Calculated properties

| formula | system | functional | remark | E$_{segr}$ vs the same defect in bulk CoSi$_2$ (<0 = bound) [eV] |
|---|---|---|---|---|
| diffusion of the interstitial H along the coincidence interface of Si-terminated CoSi2(111) with Ti(0001) | matched at 7:12 surface cells, rotated by 10.9°, Ti strained by -2.2% and -2.2% | DFT (r2SCAN) | this method missed its lab check; an idealized interface; the host has moments that may be an artifact; the defect probably lies lower away from the interface; not relaxed in its magnetic state; the interface was relaxed in a higher electronic state | -1.46 |